DFT results

Crystal  Space group  Method  Bulk modulus [GPa]
BaCoN  P4/mmm  r2SCAN+rVV10  84
Ce2AuN2Br  P21/m  r²SCAN  74